According to hybrid DFT (HSE06), a two-dimensional (2D) nanosheet of GeSb2Te4 (R3m, no. 160) (1-layer) has a calculated minimum direct band gap of 0.753 eV.
At the DFT (PBEsol) level, Ga3Sc2AlN6 (P31m, no. 157) shows an electron band mass of 0.23 m₀.
At the optB88-vdW level, the (10-10) surface of HfTaC2 (R-3m) (5.6 Å film) shows a DOS within ~0.2 eV of EF of 0.551 states/eV per atom.
According to SevenNet-l3i5+D3(BJ) (machine-learned potential), Sn4GeSi3 (Pmm2, no. 25) has a ΔHf of 0.11 eV per atom.
At the DFT (PBEsol) level, TiMoW2Fe8 (P3m1, no. 156) (remark: doubtful: it includes the strain energy of another functional's geometry) shows a ΔHf of -0.04 eV per atom.
At the DFT (PBE) level, a neutral Se interstitial in ZnSe (P6422) (24-atom cell, Zn-rich) (remark: doubtful) shows a defect formation energy of 2.83 eV.
At the DFT (PBE) level, a neutral missing oxygen atom (site 3 of 3) in MgZn2O3 (Cmc2_1, no. 36) (24-atom supercell, referenced to the pure elements) shows a defect formation energy of 4.64 eV.
According to DFT (PBE), neutral antisite tungsten on the rhenium sublattice in WReO6 (P4/mmm, no. 123) (32-atom supercell, referenced to the pure elements) (remark: doubtful) has a defect formation energy of -2.23 eV.
At the DFT (PBEsol) level, a neutral missing niobium atom in Nb2CN (P-3m1, no. 164) (36-atom simulation cell) shows a DOS within ~0.4 eV of EF of 0.368 states/eV per atom.
At the HSE06@PBE level, the (11-20) facet of Ga2PAs (P3m1, no. 156) (5.9 Å thin film) shows a calculated minimum direct band gap of 1.575 eV. As measured, GaP0.5As0.5 (alloy, F-43m) has a smallest direct gap of 2.04 eV (polycrystal, 1e+17 carriers per cm³, 300 K, electroreflectance).
According to SCAN, the (010) facet of InAl2As3 (Imm2, no. 44) (12.4 Å thin film) (remark: doubtful: it includes the strain energy of another functional's geometry) has a surface formation energy of 0.85 J/m².
At the DFT (r2SCAN) level, a neutral missing hafnium atom in Hf3ZrN4 (Pm-3m, no. 221) (32-atom supercell, referenced to the pure elements) (remark: doubtful) shows a defect formation energy of 1.80 eV.